First-principles data

## Ti4CoIrNi2Si4 in Pm
revPBE results
density of states within about 0.4 eV of the Fermi level: 0.702 states/eV per atom

## HfSiO4 in Pmma
r²SCAN results
remark: doubtful: it includes the strain energy of another functional's geometry
energy of formation: -3.25 eV per atom
experiment: HfSiO4 (hafnon (zircon structure), I41/amd): formation enthalpy = -2050.6 kJ/mol, or -3.5422 eV/atom (298 K, drop solution calorimetry)

## TaMoN2 in P3m1, (11-20) surface, 4.6 Å film
PBEsol results
density of states within about 0.2 eV of the Fermi level: 0.401 states/eV per atom

## EuPtAlGa2 in C2
PBEsol results
volume: 19.2 Å³ per atom

## Li4SrPb3N4 in I-42m
revTPSS results
density of states within about 0.4 eV of the Fermi level: 0.268 states/eV per atom

## Na3Li3ZnGa2 in Cm
AM05 results
remark: doubtful: it includes the strain energy of another functional's geometry
energy of formation: 0.01 eV per atom

## TaWMo in Fmm2
PET-OMAD-S (machine-learned potential) results
volume: 16.1 Å³ per atom

## Sn2SiGeO8 in Immm
revPBE results
remark: doubtful: it includes the strain energy of another functional's geometry
energy of mixing from SnGeO4 and SnSiO4 in the Cmmm structure: 3.248 meV/atom

## AlBN2(11-20) slab in P3m1, film 7.1 angstroms in thickness
PBEsol+D3(BJ) results
remark: doubtful: it includes the strain energy of another functional's geometry
surface energy: 1.56 J/m²

## ordered In0.5Al0.5P0.5As0.5 in Cc, neutral arsenic antisite on the phosphorus site, 32-site supercell
PBEsol results
computed widest gap near the Fermi level: 1.196 eV
computed gap between filled and empty levels: 1.196 eV

## ordered Sn0.5Ge0.5Se2, two-dimensional crystal
PBE results
computed band gap: 0.26 eV

## Rh3Se8 in R-3
r²SCAN results
remark: doubtful: it includes the strain energy of another functional's geometry
energy of formation: -0.43 eV per atom

## ordered Mg0.5Zn0.5O(11-20) slab in P-6m2, film 5.2 angstroms in thickness
PET-OMat-S (machine-learned potential) results
surface energy: 1.07 J/m²

## Al2AsSb in R3m, (11-20) surface, 6.3 Å film
PBEsol results
electron affinity: 5.02 eV

## W2MoGe2Si4 in Cm, Ga substituting for Si (next to 2 Ge, 3 Mo, 3 Si and 2 W), 1 in 12
vdW-DF-cx results
density of states within about 0.4 eV of the Fermi level: 0.198 states/eV per atom

## face-centered cubic gold(111) slab, film 12.0 angstroms in thickness
LDA (VWN) results
remark: doubtful: it includes the strain energy of another functional's geometry
surface energy: 1.24 J/m²
experiment: Au (Fm-3m): mean surface energy = 1.39 J/m² (polycrystal)

## Li2CdPd in Fm-3m, indium incorporated on the cadmium sublattice, 25% In doping
PBEsol results
remark: doubtful
density of states within about 0.4 eV of the Fermi level: 0.281 states/eV per atom

## ScAlAs2 in R-3m
MACE-MPA-0 (machine-learned potential) results
bulk modulus: 83 GPa

## InSb3Se3Te3, two-dimensional crystal
HSE06@PBE results
remark: doubtful
electron affinity: 4.67 eV

## Sc2O3 in P-3m1, (0001) surface, 16.6 Å film
PW91 results
remark: doubtful: it includes the strain energy of another functional's geometry
surface energy: 0.34 J/m²

## AlBNP in Pmm2, carbon incorporated on the nitrogen sublattice, 25% C doping
PBEsol results
density of states within about 0.4 eV of the Fermi level: 0.137 states/eV per atom

## Na4TlCl4Br in R-3m
PET-OMAD-S (machine-learned potential) results
bulk modulus: 23 GPa

## CoCuSi4(11-20) slab in R-3m, film 3.9 angstroms in thickness
PBE results
mean distance to the nearest neighbour: 2.330 Å
distance between the film's outermost nuclei: 2.337 Å
shortest distance between two atoms: 2.301 Å

## YInN2 in I41/amd, (001) surface, 11.6 Å film
LAK results
ionization potential: 3.86 eV